tephroite (Mn2SiO4) by PBE0 -> theoretical band gap 4.52 eV
wittichenite BiCu3S3, r2SCAN-optimized structure by DD-RSH-CAM with spin-orbit coupling -> theoretical band gap 1.67 eV [observed: optical gap = 1.4 eV (direct forbidden Tauc fit, optical absorption)]